Simulation summary

Q: What does HSE06 give for Cu2MnSn3S8 [R-3m, no. 166]?
A: The calculated band gap is 0.81 eV.

Q: What does HSE06 give for BiCu2F6 [C2/m, no. 12]?
A: The calculated band gap is 0.00 eV.